crystal, space group, case, functional, E_f [eV atom⁻¹], lab value
SmMoTe5, P-1, -, r2SCAN, -0.73, -
BiBr2Cl, Imma, -, PBE, -0.80, -
Ti3S2Br6, P-3m1, -, r2SCAN+rVV10, -1.44, -
LiBaNpN3, Cmcm, -, r2SCAN, -1.19, -
HgTe, I41/amd, -, r2SCAN+D4, 0.08, HgTe (F-43m): formation enthalpy -33.9 kJ/mol (298 K)
Ca3Tb7Ga2Si4, C2, -, r2SCAN, -0.63, -
Fe3ThN4, I-42m, -, r2SCAN, -0.55, -
Cs3FeF5, C2/c, -, r2SCAN+U, -2.72, -
Sr2Mn4GeP3, P4/mmm, -, r2SCAN, -0.85, -
U2W3Si4, P21/c, -, PBE, -0.31, -
Nb, P6/mmm, -, PBE, 0.18, -
β-HfNBr, -, -, r2SCAN+rVV10, -1.95, -
Ti7O6N3, P-6, no spin, PBE, -2.22, -
GdNiZnGa2Al, Cmcm, -, r2SCAN+rVV10, -0.54, -
Tm3YO6, R-3, -, PBE, -3.59, -
(P3N3Br6)(Br2), P1, -, r2SCAN, -0.33, -